formula; system; functional; remark; energy of the crystal that it was cut from relative to the bulk monoclinic (P21/c) phase [meV per cation]
freestanding HfO2 membrane with (100) faces and 6 cation layers, derived from the tetragonal P42/nmc polymorph; Miller indices referred to a 3.6 × 3.6 × 5.2 Å cell, clean surface; one-shot HSE06 on r²SCAN+rVV10 orbitals and geometries; not checked against measurements; 155.5
free-standing (010) slab of polar orthorhombic (Pca21) Hf0.5Zr0.5O2 with 2 cation layers; polar axis c, Hf and Zr in alternate planes, in-plane lattice relaxed, with areas as cut, bare; r²SCAN+rVV10; not checked against measurements; 38.7
a free-standing (110) film of 4 cation layers cut from tetragonal (P42/nmc) ZrO2; indexed on a 3.6 × 3.6 × 5.2 Å cell, in-plane lattice relaxed, with areas as cut, bare, held to its symmetry; LDA on r²SCAN+rVV10 geometries; not checked against measurements; 54.7